Simulation summary

Compound; Space group; System; lab value; Functional; Remark; Result
ZnZr4N5; P2/m; -; -; r²SCAN; -; net spin moment 0.0 μB/atom
Pa4N5Te3; P4/nmm, no. 129; (001) surface; -; r²SCAN; -; work function φ 6.0 eV
magnesium iridium aluminum boride (Mg2Ir5AlB2); P4/mbm, no. 127; (110) surface; -; r²SCAN; on (110), next to Ir; E_FS(CO dissociation, adjacent fragments, r²SCAN) -0.46 eV
magnesium titanium selenide (Mg2Ti3Se8); P213, no. 198; -; -; r²SCAN; -; "modulus of rigidity 21 GPa; Young's modulus (Y) 55 GPa"
CsPt3In5Ga; R-3m; (0001) surface; -; r2SCAN+rVV10; -; surface energy per unit area 0.1 J/m^2
Magnéli phase tetravanadium heptoxide; -; -; formation enthalpy -631 kcal/mol (298 K); HSE06; -; E_form -2.7 eV atom⁻¹
NaCu5S3; Cmcm; -; -; r2SCANh; -; E_form -0.5 eV atom⁻¹
Sr2CuO2(O2); P-1; (-111) surface; -; r2SCAN+U+rVV10; -; surface energy per unit area 0.8 J/m^2
silver lead vanadium oxide (AgPb4V3O12); P63, no. 173; -; -; HSE06; -; computed E_gap 4.0 eV
TaFeRuAl; F-43m; -; -; r²SCAN; -; incompressibility 247 GPa
titanium niobium nitride (Ti2NbN4); Cmmm, no. 65; -; -; PBEsol; -; E_form -1.3 eV atom⁻¹
SnZn11Te8Se4; P1, no. 1; -; -; r2SCAN+rVV10; -; volume per atom 27 A^3/atom
Al2BeZn5Cu2Se4S6; C2, no. 5; -; -; HSE06; -; computed E_gap 2.8 eV
Ba6BiAl(BO3)6; R-3; -; -; r2SCAN+rVV10; -; incompressibility 92 GPa
V2Mo2O11; P21/m; -; -; r2SCAN+rVV10; -; incompressibility 66 GPa
barium iridium oxide (BaIr2O6); P63/mcm, no. 193; -; -; r²SCAN; -; net spin moment 0.0 μB/atom
V8Al6NiMgO32; R3, no. 146; -; -; r2SCAN+rVV10; -; E_form -2.6 eV atom⁻¹
Hf2ZrNi2 intermetallic; C2/m, no. 12; (20-3) surface, without spin polarization; -; r²SCAN; -; surface energy per unit area 2.0 J/m^2
lanthanum niobate; P21/c, no. 14; (011) surface; -; r²SCAN; -; surface energy per unit area 0.9 J/m^2
tungsten molybdenum oxide (WMoO6); R3, no. 146; -; -; r2SCAN+U; -; "ρ_calc 5.82 g/cm³; decomposition energy ΔE_d (compound minus competing phases) 19 meV/atom"
zinc indium titanium oxide (ZnIn2TiO6); R3, no. 146; -; -; r²SCAN; -; E_form -2.2 eV atom⁻¹
mercury tungstate; P21/c, no. 14; -; HgWO4 (monoclinic, C2/c): density 9.212 g/cm³; r2SCAN+rVV10; -; "ρ_calc 9.09 g/cm³; cohesive energy (E_coh) 5.16 eV atom⁻¹"
MgCaTeSe; P21/m, no. 11; -; -; r2SCAN+rVV10; -; computed E_gap 2.1 eV
monoclinic zinc chloride; -; -; -; r2SCAN+rVV10; -; "hole polaron level depth (ε_pol − E_VBM) 2.26 eV; E_ST (hole) 0.79 eV"
Ag3AsSe4; Pmn21, no. 31; -; -; r2SCAN+rVV10; -; volume per atom 25 A^3/atom
magnesium cadmium telluride (MgCdTe2); P-4m2, no. 115; (112) surface; -; r²SCAN; -; surface energy per unit area 0.3 J/m^2
cobalt nickel phosphide (Co2Ni3P3); I4/mmm, no. 139; -; -; r²SCAN; -; E_form -0.5 eV atom⁻¹
Ni5Ta4O15; R-3; -; -; r²SCAN; -; "site magnetic moment (max.) 1.64 μB; saturation magnetization 0.00 T; energy of the lowest non-ferromagnetic order relative to the ferromagnetic state -11 meV per magnetic atom"
magnesium cadmium beryllium telluride (MgCdBe2Te4); Pc, no. 7; -; -; r2SCAN+rVV10; -; incompressibility 49 GPa
Mg10Li2N3F13; I4/mmm, no. 139; -; -; HSE06; -; computed E_g (direct) 4.58 eV
strontium tin oxide (Sr3Sn2O7); Cmcm, no. 63; -; -; r²SCAN; -; net spin moment 0.0 μB/atom
Ho2MgGeO6; Pca21; -; -; HSE06; -; "high-frequency dielectric constant 3.49; frequency of the softest optical mode at the Brillouin-zone center 77 cm⁻¹; highest Γ-point phonon frequency including LO–TO splitting 759 cm⁻¹"